First-principles data

[DFT-r2SCAN] YZrONS [P3m1]: ΔHf = -2.7 eV atom⁻¹
[DFT-PBEsol] Al4CuPt2 [No. 166]: ΔHf = -0.8 eV atom⁻¹
[DFT-HSE06] ZnSnN2 [P-4m2]: ΔHf = 0.0 eV atom⁻¹
[r2SCAN+D4] Y4C3Br4 [No. 10]: ΔHf = -1.4 eV atom⁻¹
[DFT-PBEsol] Ti2BS [No. 166]: ΔHf = -1.1 eV atom⁻¹
[DFT-r2SCAN] GaBeCdCuTe4 [No. 82]: ΔHf = -0.4 eV atom⁻¹
[r2SCAN+rVV10] PtTe4 [No. 166]: ΔHf = -0.1 eV atom⁻¹
[r2SCAN+rVV10] MgAl3NOF12 [Pmm2]: ΔHf = -3.3 eV atom⁻¹
[DFT-r2SCAN] Sr3C6F5 [P-6m2]: ΔHf = -2.3 eV atom⁻¹
[DFT-r2SCAN] Ca2BN2 [No. 166]: ΔHf = -1.1 eV atom⁻¹
[r2SCAN+rVV10] Pb2P3O10 [No. 8]: ΔHf = -2.1 eV atom⁻¹
[r2SCAN+U] CuSeO3 (cupric selenite) [No. 61]: ΔHf = -0.9 eV atom⁻¹; vs measured: formation enthalpy -431.5 kJ/mol (orthorhombic, 298 K)
[DFT-r2SCAN] AlP3N6 [No. 206]: ΔHf = -0.2 eV atom⁻¹
[DFT-r2SCAN] Rh3Pa3Sb4 [No. 160]: ΔHf = -0.7 eV atom⁻¹
[DFT-r2SCAN] Ga2Pt [No. 140]: ΔHf = -0.5 eV atom⁻¹
[DFT-r2SCAN] Fe5Ni4Al [P4/m]: ΔHf = -0.1 eV atom⁻¹
[DFT-PBEsol] AlCrVB2 [No. 63]: ΔHf = -0.6 eV atom⁻¹
[DFT-PBEsol] IrRu3Sn6LaTe6 [No. 148]: ΔHf = -0.5 eV atom⁻¹
[DFT-r2SCAN] Pd2Mg9La [No. 141]: ΔHf = -0.3 eV atom⁻¹
[DFT-r2SCAN] BN (boron nitride) [No. 131]: ΔHf = 0.1 eV atom⁻¹; vs measured: BN (hexagonal, P63/mmc): formation enthalpy -254.4 kJ/mol (298 K)
[DFT-r2SCAN] Au3Cs2 [No. 71]: ΔHf = -0.3 eV atom⁻¹
[DFT-r2SCAN] Pd2S [No. 224]: ΔHf = 0.1 eV atom⁻¹
[r2SCAN+U] GaFeBi2O6 [No. 7]: ΔHf = -1.6 eV atom⁻¹
[r2SCAN+rVV10] BeGeN2 [No. 115]: ΔHf = -0.8 eV atom⁻¹
[DFT-HSE06] CsBSe2 [No. 167]: ΔHf = -0.8 eV atom⁻¹
[DFT-r2SCAN] Ho5Si3C [No. 193]: ΔHf = -0.7 eV atom⁻¹
[DFT-r2SCAN] PdRuMgSb [No. 129]: ΔHf = -0.4 eV atom⁻¹
[r2SCAN+U] CrGaTeO6 [No. 102]: ΔHf = -1.8 eV atom⁻¹
[DFT-r2SCAN] NiTc6Mo [No. 187]: ΔHf = 0.1 eV atom⁻¹
[DFT-r2SCAN] VO2F (vanadium dioxide fluoride) [No. 176]: ΔHf = -2.6 eV atom⁻¹
[DFT-HSE06] Pt3ZnO7 [No. 148]: ΔHf = -0.7 eV atom⁻¹
[r2SCAN+U] mcbirneyite (copper(II) orthovanadate): ΔHf = -1.6 eV atom⁻¹